When spinel cadmium aluminum selenide is calculated with DFT-r2SCAN, the ρ is 4.99 g/cm3 and the cohesive energy of the solid is 3.54 eV per atom. Experiment gives it a density of 5.13 g/cm³ (spinel, high-pressure phase, made at 4.5 GPa and 400 C, X-ray density).

We ran DFT-r2SCAN on triclinic CrSi₁₅C₈N₃₂ (#1) and found that its ρ is 2.31 g/cm3, its E_compound − E_competing phases is 109 meV/atom and its cohesive energy of the solid is 5.86 eV per atom.

We ran DFT-r2SCAN on orthorhombic AlY₃O₆ (#36) and found that its ρ is 4.96 g/cm3, its E_compound − E_competing phases is 15 meV/atom and its cohesive energy of the solid is 7.04 eV per atom.

When monoclinic sodium cerate (#15) is calculated with DFT-r2SCAN, the ρ is 4.55 g/cm3, the E_compound − E_competing phases is -75 meV/atom and the cohesive energy of the solid is 5.11 eV per atom.

When Cs2Gd6N2Te7 (C2/m) is calculated with r2SCAN+rVV10, the ρ is 6.26 g/cm3, the E_compound − E_competing phases is -6 meV/atom and the cohesive energy of the solid is 4.93 eV per atom.

We ran DFT-r2SCAN on tetragonal ordered Cd₀.₂₅Zn₀.₇₅Te (#121) and found that its ρ is 5.65 g/cm3, its E_compound − E_competing phases is 7 meV/atom and its cohesive energy of the solid is 2.38 eV per atom.

We ran DFT-r2SCAN on LiCoN (Pnma) and found that its ρ is 4.39 g/cm3, its E_compound − E_competing phases is 14 meV/atom and its cohesive energy of the solid is 3.95 eV per atom.

We ran r2SCAN+rVV10 on tetragonal BeCd₄Te₅ (#82) and found that its ρ is 5.75 g/cm3, its E_compound − E_competing phases is 11 meV/atom and its cohesive energy of the solid is 2.67 eV per atom.